crystal; system; functional; remark; log10 of the net rate per site in s⁻¹, ignoring competing reactions (150 °C); log10 of the net rate per site in s⁻¹, ignoring competing reactions (250 °C); log10 of the net rate per site in s⁻¹, ignoring competing reactions (350 °C)
SiOCH model surface of methylated a-SiO2 (2.8 Si-CH3/nm², 1.4 OH/nm²); "reaction [C2H3O2]* + Ru(EtCp)(dmpd) → dmpd* + [C2H3O2]Ru(EtCp) (Ru(EtCp)(dmpd) = (2,4-dimethylpentadienyl)(ethylcyclopentadienyl)ruthenium) at a full inhibitor layer of acetic acid (bound by AcOH + OH* → C2H3O2* + H2O; 0.7 per nm²), 1.45 nm² supercell, gas pressure 10 Pa"; transition-state theory on r2SCAN+rVV10; "not checked against measurements; a higher saddle may lie on the way; from a constrained structure, not a true saddle; one patch of a glass that a learned potential made; the slab may have a lower form; with estimated vibrations"; -42.6; -34.8; -29.5